{"formula": "HfCoNiSi2", "sg": "I-4m2", "case": "neutral Si-on-Co antisite, 25-atom cell, from the pure elements", "xc": "SevenNet-l3i5 (machine-learned potential)", "formation enthalpy [eV]": 1.56}